C10H8N2S2 (space group P2_1/c, No. 14) (at a pressure of 6 GPa) was studied in r2SCAN+rVV10, where its hole mass (harmonic mean over directions) equals 1.030 m_e.

Within rev-vdW-DF2+U, BaMgBi2 (space group I4/mmm, No. 139) is found to have a computed band gap of 0.0 eV.